DFT-r2SCAN gives Sr₂NiCuSb₂ [P6̄m2] ((0001) biaxial strain, ε = -2.4%) a cell volume per atom of 24.9 Å³ per atom.
DFT-r2SCAN gives Ca4S3Se [P4/mmm] (at 0.5 GPa) a cell volume per atom of 23.7 Å³ per atom.
r²SCAN+rVV10 predicts that Zr2NiGe [P21/m] has a cell volume per atom of 17.8 Å³ per atom.
AM05 gives HgTa2O6 [Imm2] a cell volume per atom of 13.1 Å³ per atom.